First-principles data

With r²SCAN, we obtain for the recoil ejection of HfF from the surface of hydroxylated monoclinic HfO2(001), with 7.6 bridging OH per nm², then modified (added HF: 5.7 per nm²) (kick along the outward normal to the group HfF as a whole, which has 5 Hf-O and 1 Hf-F bonds to the surface and whose Hf lies 1.93 Å below the highest atom, 1.06 nm² cell at 0 K) an average net atomic charge (Bader) per O atom bonded to it before the recoil is applied of -1.34 e.